Simulation summary

At the DFT (r2SCAN) level, Sc2IrPt2Ge2 (space group Pbam, orthorhombic) (spin polarization neglected) shows a density of 11.66 g/cm³, a cohesive energy of 5.95 eV/atom and a states at Fermi level of 0.28 per eV per atom.
According to DFT (r2SCAN), Ba2TiReO6 (space group Fm-3m, cubic) has a density of 7.74 g/cm³ and a cohesive energy of 6.21 eV/atom.
According to DFT (r2SCAN), Mg4CdPb (space group Amm2, orthorhombic) has a density of 5.02 g/cm³, an energy above competing phases of 79 meV/atom, a cohesive energy of 1.84 eV/atom and a states at Fermi level of 0.363 per eV per atom.
According to r2SCAN+rVV10, K3P (space group P6_3/mmc, hexagonal) has a density of 1.80 g/cm³, an energy above competing phases of -53 meV/atom and a cohesive energy of 1.94 eV/atom.
According to DFT (PBE), WOs3 (space group Pnma, orthorhombic) has a density of 21.23 g/cm³, an energy above competing phases of 76 meV/atom, a cohesive energy of 8.39 eV/atom and a states at Fermi level of 0.82 per eV per atom.
At the DFT (r2SCAN) level, Sc4Fe2AlSi3 (space group Cm) shows a density of 3.93 g/cm³ and a states at Fermi level of 0.421 per eV per atom.
At the r2SCAN+rVV10 level, LiTaOCl4 (space group I-4) shows a density of 3.96 g/cm³, an energy above competing phases of 40 meV/atom and a cohesive energy of 4.64 eV/atom.
At the DFT (PBE) level, H3B7O9 (space group R3, rhombohedral) (spin polarization neglected) shows a density of 0.72 g/cm³ and a cohesive energy of 6.00 eV/atom.